{"formula": "rutile GeO2", "sg": "P42/mnm", "case": "N on O's site, charge +2, spin 1/2, about C1 symmetry, nucleus: Ge with 5 O at 1.83 to 1.91 Å and 1 N at 2.04 Å, 2.04 Å from the atom with the most spin", "xc": "r2SCAN on HSE06 geometries", "remark": "this charge is never the stable one; the isotropic part lacks core polarization", "⁷³Ge Fermi contact hyperfine interaction [MHz]": 8.45, "uniaxial part (A∥ − A_iso)/2 of the Ge-73 hyperfine tensor [MHz]": 0.29}
{"formula": "diamond-cubic germanium", "sg": "Fd3̄m", "case": "boron-vacancy complex, at the measured lattice, charge 0, spin 1/2, about Cs symmetry, nucleus: Ge with 3 Ge at 2.45 to 2.47 Å, with the most spin", "xc": "DD-PBE0 on HSE06 geometries", "remark": "sensitive to the k-mesh; rough, as it's sensitive to the k-mesh; the isotropic part lacks core polarization", "⁷³Ge Fermi contact hyperfine interaction [MHz]": -154, "uniaxial part (A∥ − A_iso)/2 of the Ge-73 hyperfine tensor [MHz]": -16.4}
{"formula": "zinc-blende SiGe", "sg": "F-43m", "case": "vacancy of Si, an ordered alloy, charge -3, spin 1/2, about C2v symmetry, nucleus: Ge with 4 Si at 2.40 to 2.41 Å, 4.16 Å from the atom with the most spin, mean of 4 alike", "xc": "r2SCAN on HSE06 geometries", "remark": "the isotropic part lacks core polarization", "⁷³Ge Fermi contact hyperfine interaction [MHz]": -6.67, "uniaxial part (A∥ − A_iso)/2 of the Ge-73 hyperfine tensor [MHz]": -1.03}
{"formula": "α-quartz SiO2", "sg": "P3221", "case": "Al on Si's site next to Ge on Si's site, charge 0, spin 1/2, about C1 symmetry, nucleus: Ge with 4 O at 1.71 to 1.80 Å, part of the defect, 1.8 Å from the atom with the most spin", "xc": "r2SCAN on HSE06 geometries", "remark": "HSE06, which gave the structure, may spread the hole too far; the isotropic part lacks core polarization", "⁷³Ge Fermi contact hyperfine interaction [MHz]": 14.6, "uniaxial part (A∥ − A_iso)/2 of the Ge-73 hyperfine tensor [MHz]": 0.30}